Computed values

G₀W₀@r²SCAN, before the exciton predicts that monoclinic AuGaI4 [P2/c] has a computed QP gap Eg (G₀W₀, no e–h interaction) of 3.40 eV. r2SCAN gives hexagonal Hf6NiAl2 [P-62m] a volume per atom of 19.5 A^3/atom. r2SCAN gives tetragonal CuAl8 [I4/mmm] a volume per atom of 15.3 A^3/atom. r2SCAN predicts that rhombohedral barium metastannate (BaSnO3) [R-3] has a ρ of 6.24 g/cm³, an E_hull (compound itself excluded from the hull) of 113 meV atom⁻¹ and a cohesive energy (E_coh) of 5.11 eV/atom. In experiments on BaSnO3 (Pm-3m), the density is 7.24 g/cm³. r²SCAN+rVV10 predicts that a (102) slab of cotunnite-type strontium dihydride [Pnma] has an E_vac − E_VBM of 5.13 eV. r2SCAN predicts that tetragonal BaAl2Te4 [P4/nbm] has a magnetization M of 0.00 μB/atom. r2SCAN gives orthorhombic PdSn [Pnma] a formation energy from the elements of -0.50 eV/atom. r2SCAN predicts that orthorhombic Tm5In2Bi2 [Cmce] has a formation energy from the elements of -0.77 eV/atom. r2SCAN gives Ruddlesden-Popper Sr3Mn2O7 a magnetization M of 0.00 μB/atom. r²SCAN+rVV10 predicts that tetragonal Cd2GeSiP4 [I-4] has a ρ of 4.31 g/cm³, an E_hull (compound itself excluded from the hull) of 0 meV atom⁻¹ and a cohesive energy (E_coh) of 3.43 eV/atom. HSE06 gives tetragonal Mg4Te3Se [P-4m2] a computed bandgap of 3.03 eV. r2SCAN gives tetragonal IrAu8 [I4/mmm] a ρ of 19.06 g/cm³, an E_hull (compound itself excluded from the hull) of 162 meV atom⁻¹, a cohesive energy (E_coh) of 3.67 eV/atom and a Fermi-level density of states of 0.53 per eV per atom.